We ran GGA-PBE on In7P5As2 (space group C2, monoclinic) (C2 ordering, 52% unlike pairs) (remark: doubtful: it includes the strain energy of another functional's geometry) and found that its energy per atom referenced to the C2-ordered phase with 48% unlike pairs is -0.398 meV per atom.